Simulation summary

amorphous In-Ga mixed oxide with a molar In-to-Ga ratio of 1:5, O atom (bonded to 1 In and 2 Ga; 2.74 Å from the defect) at an O vacancy (charge 0; the missing O was bonded to 3 Ga; nearest metals Ga at 1.4 Å, Ga at 1.5 Å, Ga at 2.3 Å, Ga at 2.7 Å and Ga at 3.4 Å); r2SCAN meta-GGA (remark: not checked against measurements; a learned potential made the glass; includes a lasting rearrangement of the glass; with the core hole its sign may differ); initial-state oxygen 1s core-electron binding energy minus its mean value in the film without defects: -0.21 eV; initial-state ΔBE(O 1s) vs. the same atom without the defect: -0.10 eV
bare Ir(111), S atom (in F3S; bonded to 3 F, and to 3 Ir of the surface) of reacted SF4 (split into F3S (on Ir) and F (on Ir)), coverage 0.98 per nm²; PBEsol ΔSCF on r2SCAN+rVV10 geometries (remark: its lab check passed, but had no case like this; other products may be lower); S 2p3/2 binding energy (referenced to the Fermi level, calibrated to one measured line): 166.04 eV
fluorinated α-Al2O3(1-102), with 8.2 terminal F and 8.2 bridging F per nm², band of the Al-F stretch of F bonded to Al (the lower in wavenumber of 2 such; 9 modes per cell), A_cell = 1.2 nm²; DFT (PBEsol) (remark: not checked against measurements); per-cell infrared absorption intensity for light polarized normal to the surface: 0.0 km/mol
substitutional Mo on the Ti site in amorphous Ti35Al15N50, avg. over sites; PBEsol on r2SCAN geometries (remark: not checked against measurements; a learned potential made the glass; some hops differ from the host atom's; sites were chosen for an easy hop of the host's atom); impurity–vacancy binding energy with a neighboring V_Ti (positive values mean attraction): -0.09 eV
chlorine-terminated Si(001)-2×1 surface with one carbon atom just beneath the reaction site, reaction H2(g) + Cl* → H* + HCl(g) (exchange with a surface group; the two bonds swap partners) at a surface Si atom, lateral cell area of 2.36 nm²; HSE06-D3(BJ)//r2SCAN+rVV10 (remark: not checked against measurements); adsorption energy of the reactant before it reacts (negative values mean binding): -0.05 eV; energy of the separated products relative to the separated reactants: 0.70 eV; reaction energy excluding product desorption (separated reactants to adsorbed products): 0.52 eV; energy required to desorb the gaseous product: 0.18 eV
Al in place of Ti in the a-HfO2 stack between TiN(111) electrodes, with an added 5.2 O/nm², electrode termination layer at interface 1, bonded to 3 N and 3 O atoms, sheet density 8.6×10¹³/cm²; LAK (remark: one site in one model; not checked against measurements); defect formation energy with EF at the electrode's Fermi level, referenced to bulk fcc Al and hcp Ti: 1.26 eV
neutral C atom interacting with a neutral Pb atom in vacuum, lowest-lying state found, central collision (b = 0), energy in the centre-of-mass frame; scalar-relativistic Hartree-Fock (remark: not checked against measurements; lacks spin-orbit coupling, which matters here); closest-approach distance at 1 eV: 1.731 angstrom; closest-approach distance at 3 eV: 1.626 angstrom; closest-approach distance at 10 eV: 1.421 angstrom; closest-approach distance at 30 eV: 1.173 angstrom; closest-approach distance at 100 eV: 0.902 angstrom
CuAl2 in No. 140, interstitial nitrogen (N_i) diffusion, along the fastest direction [001], p(N2) = 1 bar, assuming a dilute solution and no compound formation; PBEsol + harmonic transition-state theory on rescaled r2SCAN geometries and vibrations (remark: not checked against measurements; beyond the dilute limit, so only a formal value); common logarithm of the permeability coefficient in atoms per metre per second at 100 °C: 14.4; common logarithm of the permeability coefficient in atoms per metre per second at 400 °C: 16.0; common logarithm of the permeability coefficient in atoms per metre per second at 800 °C: 16.9
h-BN in P63/mmc, interstitial Li, in the growth that favours it most, with chemical potentials relative to the elements of -0.18 eV for Li; r2SCAN+rVV10 with HSE06 band edges (remark: a lower state may be missing; not checked against measurements); defect formation energy ΔHD,q (q = +1, EF = EV): -2.65 eV; formation energy ΔEf with the Fermi level at the center of the bandgap: 0.11 eV
Ga_Hf point defect close to the interface of amorphous HfO2 on amorphous InGaZn4O7, 6.1 Å from interface 1 in a-HfO2, coordinated by 7 O; r2SCAN meta-GGA (remark: one site in one model; shallow levels aren't counted; includes a wider rearrangement of the stack); stable defect charge at EF − EV = 0, with EV that of a-InGaZn4O7: 1 e; equilibrium defect charge in the n-type limit, EF = EC of amorphous InGaZn4O7: -1 e
2-atom tantalum nucleus on the clean GaN(10-10) surface, most favorable adsorption geometry found, cluster unreacted with the surface; r2SCAN+rVV10 (remark: this method missed its lab check; rests on an intact structure that is metastable against reacting with the surface); per-atom dissociation energy of the supported cluster into isolated adatoms: -0.27 eV; detachment energy of one atom to an isolated adatom: -0.54 eV; energy per metal atom referenced to the bulk phase of the metal: 2.46 eV; per-atom atomization energy of the supported cluster, to free atoms and the bare surface: 5.85 eV
neutral Rh atom interacting with a neutral Au atom in vacuum, energetically lowest electronic state obtained; scalar-relativistic r2SCAN; E_HOMO at R = 1.5 Å: -3.85 eV; E_HOMO at R = 1.6 Å: -3.99 eV; E_HOMO at R = 1.8 Å: -4.19 eV; E_HOMO at R = 2 Å: -4.57 eV; E_HOMO at R = 2.2 Å: -4.87 eV; E_HOMO at R = 2.4 Å: -5.12 eV
polar orthorhombic (Pca21) ZrO2 with Sc on 6.25% of the cation sites, compensating vacancies on 1.56% of the O sites and uncompensated vacancies on 3.12% of the O sites, stress-free, one quasi-random Zr30Sc2O61 cell; DFT (PBEsol) (remark: not checked against measurements); ⟨ε^S⟩, static relative permittivity: 26.9; mean optical dielectric constant: 6.02; clamped static relative permittivity along a (long axis): 22.7; static dielectric constant along b at fixed strain: 28.0; clamped static relative permittivity along the polar axis c: 30.0
gas-phase proton-transfer reaction Zn(C2H5)2 + CH3OH → Zn(C2H5)(CH3O) + C2H6; PW6B95-D3(BJ)//ωB97X-D3(BJ); enthalpy of reaction at 298 K: -74.0 kJ mol⁻¹
single Al atom on freestanding pristine monolayer 1H-MoS2, adsorption minimum, periodically repeated 81-atom sheet; r2SCAN+rVV10 (remark: the spin state depends on the k-mesh); E_HOMO − E_vac (atom side): -4.29 eV; absolute LUMO level on the vacuum scale, atom side: -4.21 eV
clean TiN(100) vs. a-SiO2 with 4.1 OH/nm², initial uptake of (benzene)(1,3-cyclohexadiene)ruthenium after the inhibitor butanethiol (100 Pa; a layer with a one-molecule gap in each cell wherever it stays), precursor pressure at the surface 10 Pa; transition-state theory on rev-vdW-DF2//r2SCAN+rVV10 (no better than guessing on published processes) (remark: this method missed its lab check on sticking probabilities; first steps on ideal surfaces, not a film's selectivity; one patch of a glass that a learned potential made; the limits are for a further step that takes 1 s or no time; the slab has a lower form; this approach missed its lab check on selectivity; uptake on SiO2 may be too low; uptake on TiN(100) is rough); lower limit of log10 of the uptake rate on TiN(100) over that on SiO2 at 150 °C: -48.6; lower limit of log10 of the uptake rate on TiN(100) over that on SiO2 at 250 °C: -39.2; lower limit of log10 of the uptake rate on TiN(100) over that on SiO2 at 350 °C: -32.9; upper limit of the base-10 logarithm of the uptake rate on TiN(100) relative to SiO2 at 150 °C: -45.3; upper limit of the base-10 logarithm of the uptake rate on TiN(100) relative to SiO2 at 250 °C: -33.9; upper limit of the base-10 logarithm of the uptake rate on TiN(100) relative to SiO2 at 350 °C: -26.2
Pt2Al3 in P-3m1, interstitial Al; RPBE (remark: the same calculation in r2SCAN missed its lab check on diffusion in compounds); migration barrier in the basal plane: 0.93 eV; Q⊥c (formation plus migration), stoichiometric crystal at 300 °C: 2.29 eV; migration barrier along c: 0.55 eV; activation energy for diffusion along c (formation + migration), stoichiometric crystal at 300 °C: 1.91 eV
bond scission of adsorbed NH2N that gives NH2* and N* on ruthenium (10-11); harmonic transition-state theory on optB88-vdW//rev-vdW-DF2 (remark: the same calculation in rev-vdW-DF2 missed its lab check on barriers); log10 of the forward rate constant in s⁻¹ at 200 °C: 7.4; log10 of the forward rate constant in s⁻¹ at 300 °C: 8.3; log10 of the forward rate constant in s⁻¹ at 400 °C: 8.9; log10 of the reverse reaction rate per site in s⁻¹ at unit coverages and 300 °C: -6.8
Cu in Fm-3m, step along [011] on the (100) surface, unreconstructed, one layer high, from the vicinal (5 -1 1) surface with terraces 6.3 Å wide; LDA on rescaled PBEsol geometries (remark: rough, as it depends on the slab's thickness; such dipoles came out smaller than the few measured ones); dipole moment per step-edge period μ_step (positive for a work function decrease): 0.030 D
cubic Y2O3 in No. 206, oxygen-site vacancy (V_O), charge -1, spin 1/2, about C1 symmetry, nucleus: Y with 6 O at 2.25 to 2.34 Å, 3.85 Å from the atom with the most spin; PBEsol on HSE06 geometries (remark: hardly checked against measurements for such a metal; the orbital term is left out, and may be large; the isotropic part lacks core polarization); ⁸⁹Y Fermi contact coupling a_iso: -11.6 MHz; ⁸⁹Y uniaxial hyperfine constant (A∥ − a_iso)/2: -0.75 MHz
the reaction Al(CH3CH(CH2)CH3)Cl* → AlCl* + CH3CH(CH2)CH3* on Al/Ir-terminated IrAl(110); harmonic transition-state theory on r2SCAN+rVV10//rev-vdW-DF2 (remark: the same calculation in rev-vdW-DF2 missed its lab check on barriers); log10 of the forward rate constant in s⁻¹ at 200 °C: 8.4; log10 of the forward rate constant in s⁻¹ at 300 °C: 9.1; log10 of the forward rate constant in s⁻¹ at 400 °C: 9.5; log10 of the reverse reaction rate per site in s⁻¹ at unit coverages and 300 °C: 6.2
clean AlAs(110), band of the symmetric C-H stretch of CH3 bonded to C (3 modes per cell) at the reacting site after the step AsH2C(CH3)3(g) → AsHC(CH3)3* + H* (at two bonded surface atoms (bare Al and bare As)), A_cell = 1.4 nm²; DFT (PBEsol) (remark: not checked against measurements; the product may have lower forms; rough, from few k-points); absolute IR intensity A per cell (E ∥ surface, both directions summed): 98 km/mol
amorphous Si3N4 with 4.3 NH2 and 4.3 NH per nm², reaction [C2H3O2]* + Hf(NO3)4 → NO3* + [C2H3O2]Hf(NO3)3 at a full inhibitor layer of acetic acid (bound by AcOH + NH2* → C2H3O2* + NH3; 4.3 per nm²), 1.16 nm² cell, gas at 10 Pa; transition-state theory on ωB97M-V//r2SCAN+rVV10 (remark: not checked against measurements; from a constrained structure, not a true saddle; its edge-sharing tetrahedra may be unusually reactive; one patch of a glass that a learned potential made; the slab has a lower form; with estimated vibrations); log10[k(250 °C)/s⁻¹] for the adsorbed precursor state reacting: -12.3
polar Pca2₁ phase of HfO2 with 12.5 cat.% Al and compensating vacancies on 3.12% of O sites, (001) film, biaxial strain ε = -2%, one quasi-random cation arrangement in a Hf28Al4O62 cell; DFT (PBEsol) (remark: not checked against measurements; a more distorted form of the stress-free polar phase is lower); ⟨ε^S⟩, static relative permittivity: 22.5; static relative permittivity εr along the film normal at constant strain: 26.1; mean optical dielectric constant: 4.92; clamped static relative permittivity along a (long axis): 18.5; static dielectric constant along b at fixed strain: 23.0; clamped static relative permittivity along the polar axis c: 26.1